DFT results

At the DFT-r2SCAN level, HfFe3Co8Ga4 (R-3m) shows a formation energy of -0.27 eV/atom. According to HSE06+D3, Cr2Sn2S5 (Pnma, No. 62) has a formation energy of -0.82 eV/atom. According to r2SCAN+rVV10, Mn2VS4 (C2/m, No. 12) has a formation energy of -1.08 eV/atom. According to r2SCAN+rVV10, Mn2GeTaSe6 (C2/m, No. 12) has a formation energy of -0.71 eV/atom.